Calculated properties

We ran RPBE on huntite-type YGa3B4O12 (space group R32) (remark: doubtful: it includes the strain energy of another functional's geometry) and found that its ΔEf is -2.22 eV per atom.